DFT results

According to transition-state theory on r2SCAN+rVV10, HfCl4 adsorbed on a full inhibitor layer of pinacolborane (bound by HBpin → BC6H12O2* + ½ H2; 2.7 per nm²), less one molecule per cell, on clean copper (111) surface (1.48 nm² supercell) (remark: not checked against measurements; the inhibitors move aside, over an unknown barrier; with estimated vibrations) has a Arrhenius activation energy of molecular desorption (250 °C) of 1.56 eV, a log10 of the prefactor of molecular desorption in s⁻¹ (250 °C) of 16.8, a log10 of the rate constant of molecular desorption in s⁻¹ (150 °C) of -1.8, a log10 of the rate constant of molecular desorption in s⁻¹ (250 °C) of 1.8 and a log10 of the rate constant of molecular desorption in s⁻¹ (350 °C) of 4.2.